{"compound": "monoclinic HfO2", "space_group": "#14", "system": "H_O center, threefold O site, charge -1, H relaxed off the site", "method": "GGA-PBEsol", "d(H–Hf) for the nearest Hf atom among the neighbours of H and of its original site [Å]": 2.03, "H–Hf distance for the 2nd nearest Hf atom among the neighbors of H and of its initial site [Å]": 2.11, "hydrogen–hafnium separation (3rd closest Hf atom neighbouring H or its initial position) [Å]": 2.12, "d(H–O) for the nearest O atom among the neighbours of H and of its original site [Å]": 2.47, "H–O distance for the 2nd nearest O atom among the neighbors of H and of its initial site [Å]": 2.48, "hydrogen–oxygen separation (3rd closest O atom neighbouring H or its initial position) [Å]": 2.55}